| compound | system | theory | remark | result |
|---|---|---|---|---|
| P2O5-SiO2 glass with an atomic ratio Si:P of 8:1 (model composition Si₃₂P₄O₇₄) | one NH3 molecule, one cell's bottleneck, ring atoms: 11 Si + 1 P + 12 O, center to nearest atom of undisturbed glass: 1.79 Å, shortest contact: N–Si 1.94 Å | transition-state theory on r²SCAN+rVV10 | not checked against measurements; the glass is a bond-switching model; may hold only below about 10^3 Pa; uncertain by an order of magnitude or more; a real film may be far more permeable | log10 of the permeability in mol/(m s Pa) (that cell's, dilute gas, 25 °C) -19.7 |
| HfSiO₄ with an amorphous structure | one H2O molecule | transition-state theory on rev-vdW-DF2 on r²SCAN+rVV10 geometries | not checked against measurements; a learned potential made the glass; for the intact gas, which may also react with the glass; uncertain by an order of magnitude or more; a real film may be far more permeable; in some cells a lower path may be missing, or the barrier is only a lower bound for its path, or the gas only turns or shifts at the saddle, or one of the path's saddles is unconfirmed, so the barrier may be too low | log10 of the permeability in mol/(m s Pa) (dilute gas, 200 °C, median over 5 cells) -22.9; log10 of the permeability in mol/(m s Pa) (dilute gas, 400 °C, median over 5 cells) -20.8; log10 of the permeability in mol/(m s Pa) (dilute gas, 900 °C, median over 5 cells) -18.6 |
| H-free a-SiO_xC_y with 9 at.% C (cell composition Si₄₂C₁₀O₆₄) | one He atom, at one cell's limiting aperture, a ring window of 10 Si, 1 C and 9 O atoms, centered 2.34 Å from the closest atom of the undeformed glass, nearest contact He–O 2.38 Å | transition-state theory on r²SCAN+rVV10 | not checked against measurements; the glass is a bond-switching model; uncertain by an order of magnitude or more; a real film may be far more permeable | log10 of the permeability in mol/(m s Pa) (that cell's, dilute gas, 25 °C) -15.2; log10 of the permeability in mol/(m s Pa) (that cell's, dilute gas, 200 °C) -14.3; log10 of the permeability in mol/(m s Pa) (that cell's, dilute gas, 400 °C) -13.9; log10 of the permeability in mol/(m s Pa) (that cell's, dilute gas, 900 °C) -13.4 |
| SiO₂ (amorphous, ordinary density, from bond switching) | one triplet O2 molecule, bottleneck of the migration path in one cell (ring of 10 Si, 10 O), centred 2.62 Å from the nearest unperturbed host atom, with a shortest contact of 2.64 Å between O and O | transition-state theory on r²SCAN+rVV10 | this method missed its lab check on average over such films; the glass is a bond-switching model; the search can miss sites where the gas takes an electron or reacts; uncertain by an order of magnitude or more; this model of silica is too open, and so too permeable | log10 of the permeability in mol/(m s Pa) (that cell's, dilute gas, 25 °C) -17.4; log10 of the permeability in mol/(m s Pa) (that cell's, dilute gas, 200 °C) -16.5; log10 of the permeability in mol/(m s Pa) (that cell's, dilute gas, 400 °C) -15.9; log10 of the permeability in mol/(m s Pa) (that cell's, dilute gas, 900 °C) -15.2 |
| methylated silica glass (SiCOH) with three Si atoms per methyl group (simulation cell Si₃₀C₁₀O₅₅H₃₀) | one H2O molecule, at the limiting aperture of a single model cell, centered 0.85 Å from the closest atom of the undeformed glass, with a nearest contact of 1.95 Å from diffusant H to network O | transition-state theory on r²SCAN+rVV10 | not checked against measurements; the glass is a bond-switching model; a lower path may be missing; uncertain by an order of magnitude or more; a real film may be far more permeable | log10 of the permeability in mol/(m s Pa) (that cell's, dilute gas, 200 °C) -15.0; log10 of the permeability in mol/(m s Pa) (that cell's, dilute gas, 400 °C) -14.7 |
| porous organosilicate glass (SiCOH) with two methyl groups to three Si (modelled as Si27C18O45H54) | one Xe atom, at one cell's bottleneck, centred 2.39 Å from the nearest atom of the undisturbed glass, closest contact Xe to H 3.01 Å | transition-state theory on r²SCAN+rVV10 | not checked against measurements; the glass is a bond-switching model; the gas only turns or shifts at the saddle; one of the path's saddles is unconfirmed, so the barrier may be too low; the top is approximate, as no saddle converged; uncertain by an order of magnitude or more; a real film may be far more permeable | log10 of the permeability in mol/(m s Pa) (that cell's, dilute gas, 25 °C) -13.2; log10 of the permeability in mol/(m s Pa) (that cell's, dilute gas, 200 °C) -13.4; log10 of the permeability in mol/(m s Pa) (that cell's, dilute gas, 400 °C) -13.5 |
| HfO₂ with an amorphous structure | one N2 molecule | transition-state theory on rev-vdW-DF2 on r²SCAN+rVV10 geometries | not checked against measurements; a learned potential made the glass; for the intact gas, which may also react with the glass; uncertain by an order of magnitude or more; a real film may be far more permeable; in some cells the gas reacts beyond the saddle, or a lower path may be missing, or the gas is partly an ion, which semilocal DFT favours, or the gas only turns or shifts at the saddle | log10 of the permeability in mol/(m s Pa) (dilute gas, 25 °C, median over 5 cells) -98.8; log10 of the permeability in mol/(m s Pa) (dilute gas, 200 °C, median over 5 cells) -68.3; log10 of the permeability in mol/(m s Pa) (dilute gas, 400 °C, median over 5 cells) -52.7 |
| Si₄O₅N₂ with an amorphous structure | one Ar atom | transition-state theory on rev-vdW-DF2 on r²SCAN+rVV10 geometries | not checked against measurements; a learned potential made the glass; uncertain by an order of magnitude or more; a real film may be far more permeable | log10 of the permeability in mol/(m s Pa) (dilute gas, 25 °C, median over 5 cells) -50.7; log10 of the permeability in mol/(m s Pa) (dilute gas, 200 °C, median over 5 cells) -37.1; log10 of the permeability in mol/(m s Pa) (dilute gas, 400 °C, median over 5 cells) -30.2; log10 of the permeability in mol/(m s Pa) (dilute gas, 900 °C, median over 5 cells) -23.2 |
| organosilicate glass (SiCOH) with CH2 as a quarter of its bridges (modelled as Si32C16O48H32) | one NH3 molecule, at one cell's bottleneck, in a ring of 9 Si, 3 C and 6 O atoms, centred 2.07 Å from the nearest atom of the undisturbed glass, closest contact H to O 1.94 Å | transition-state theory on r²SCAN+rVV10 | not checked against measurements; the glass is a bond-switching model; may hold only below about 10^4 Pa; uncertain by an order of magnitude or more; a real film may be far more permeable | log10 of the permeability in mol/(m s Pa) (that cell's, dilute gas, 25 °C) -20.9 |
| amorphous SiBCN with 8% H (modelled as Si28B24N54C8H10) | one CO molecule | transition-state theory on r²SCAN+rVV10 | not checked against measurements; the glass is a bond-switching model; for the intact gas, which may also react with the glass; may be too low, as a cell with no path isn't counted; uncertain by an order of magnitude or more; a real film may be far more permeable | log10 of the permeability in mol/(m s Pa) (dilute gas, 200 °C, median over 4 cells) -26.2; log10 of the permeability in mol/(m s Pa) (dilute gas, 400 °C, median over 4 cells) -23.0 |
| amorphous SiO₂ (OH/Si = 1/6, modeled as Si₃₆O₇₅H₆) | one CH4 molecule, single-cell bottleneck in a ring containing 7 silicon and 7 oxygen atoms, center-to-nearest-atom distance 2.1 Å in the pristine glass, closest approach 2.04 Å between H and O | transition-state theory on r²SCAN+rVV10 | not checked against measurements; the glass is a bond-switching model; counted from a lower form of the glass; a lower path may be missing; uncertain by an order of magnitude or more; a real film may be far more permeable | log10 of the permeability in mol/(m s Pa) (that cell's, dilute gas, 25 °C) -46.3; log10 of the permeability in mol/(m s Pa) (that cell's, dilute gas, 200 °C) -34.8; log10 of the permeability in mol/(m s Pa) (that cell's, dilute gas, 400 °C) -29.0 |
| amorphous SiOCN with 11 at.% H (Si₄₀O₄₀N₁₈C₁₀H₁₄ model) | one CH4 molecule | transition-state theory on r²SCAN on r²SCAN+rVV10 geometries | not checked against measurements; the glass is a bond-switching model; uncertain by an order of magnitude or more; a real film may be far more permeable | log10 of the permeability in mol/(m s Pa) (dilute gas, 200 °C, median over 5 cells) -32.6; log10 of the permeability in mol/(m s Pa) (dilute gas, 400 °C, median over 5 cells) -27.4 |
| hydrogenated amorphous silicon carbonitride (SiCN:H) with 21% H (modelled as Si46N32C26H28) | one NH3 molecule | transition-state theory on rev-vdW-DF2 on r²SCAN+rVV10 geometries | not checked against measurements; the glass is a bond-switching model; may hold only below about 10^0 Pa; for the intact gas, which may also react with the glass; uncertain by an order of magnitude or more; a real film may be far more permeable; in some cells one of the path's saddles is unconfirmed, so the barrier may be too low, or a lower path may be missing, or counted from a lower form of the glass | log10 of the permeability in mol/(m s Pa) (dilute gas, 25 °C, median over 5 cells) -52.1 |
| Si₃₆N₂₂C₂₈H₅₄ model of a-SiCN:H at 39 at% H | one NH3 molecule | transition-state theory on rev-vdW-DF2 on r²SCAN+rVV10 geometries | not checked against measurements; the glass is a bond-switching model; may hold only below about 10^4 Pa; uncertain by an order of magnitude or more; a real film may be far more permeable; in some cells a lower path may be missing | log10 of the permeability in mol/(m s Pa) (dilute gas, 25 °C, median over 5 cells) -21.8 |
| borophosphosilicate glass with three B and two P to 14 Si (modelled as Si28B6P4O75) | one Cl2 molecule, at one cell's bottleneck, in a ring of 6 Si, 1 B, 1 P and 8 O atoms, centred 1.83 Å from the nearest atom of the undisturbed glass, closest contact Cl to O 2.69 Å | transition-state theory on r²SCAN+rVV10 | not checked against measurements; the glass is a bond-switching model; may hold only below about 10^5 Pa; a lower path may be missing; uncertain by an order of magnitude or more; a real film may be far more permeable | log10 of the permeability in mol/(m s Pa) (that cell's, dilute gas, 25 °C) -40.9 |